First-principles data

formula & case & functional & remark & solution energy with a gas-phase Ti atom as reference [eV] \\
\hline
extra Ti atom in organosilicate glass (SiCOH) with CH2 as a quarter of its bridges & charge state q = +2, electron chemical potential at midgap, average over the cells' most stable sites & HSE06 on r2SCAN geometries & not checked against measurements; the glass is a bond-switching model & -2.28 \\